According to HSE06 hybrid DFT, Bi substituting for Te in rock-salt SnTe in Fm-3m (1 in 16) has a theoretical energy of the lowest unoccupied state relative to the highest occupied state of 0.000 eV.

At the BEEF-vdW level, Ta$_{6}$FeIr in Pm$\bar{3}$ shows a formation energy from the elements of -0.2 eV/atom.